Calculated properties

[DFT-HSE06] Sn3S5Se, P substituting for S (site 2 of 2) in a sheet, 1 in 20 (remark: doubtful): EA = 6.30 eV
[BLYP] Cd₄S₃Te(010) slab (space group Cm, monoclinic), 10.6 Å slab: EA = 3.79 eV
[DFT-HSE06] Rb2HgGeSe4 (space group I-42m), (001) surface, 6.9 Å film: EA = 4.91 eV
[DFT-PBEsol] In₄NP₃, slab cut parallel to the (112̄0) plane, ≈10-Å-thick layer: EA = 4.59 eV
[vdW-DF2] Cd₂ZnSe₃, slab cut parallel to the (110) plane, approximately 8 Å in thickness, {21-30}-oriented in the parent hexagonal frame, sulfur in place of the outermost selenium: EA = 4.61 eV
[HISS] AgAt (space group F-43m), (110) surface, 14.1 Å film (remark: doubtful: the cells may differ in a second way, such as a distortion that only some of them made, so their differences needn't come from the stated change): EA = 4.45 eV
[HISS] AsSBr (space group P2₁/m, monoclinic), freestanding sheet, 1-layer slab: EA = 4.56 eV
[r²SCAN+D3(BJ)] PoSbBr (space group P3m1), sheet, 2 layers (remark: doubtful): EA = 6.25 eV
[DFT-PBEsol] CsLiCd₃O₄(010) slab (space group Cm, monoclinic), 3.7 Å slab: EA = 2.10 eV
[DFT-PBEsol] HgTlCl, (100) film, about 9 Å thick (on the ordered crystal's own axes): EA = 3.92 eV
[DFT-PBEsol] WZ aluminium arsenide(112̄0) slab, 14.0 Å slab: EA = 4.04 eV [measured: AlAs (F-43m): electron affinity = 3.5 eV (300 K)]
[DFT-HSE06] In₂HfCl₂Br₄(001) slab (space group C2/m, monoclinic), 11.9 Å slab: EA = 3.24 eV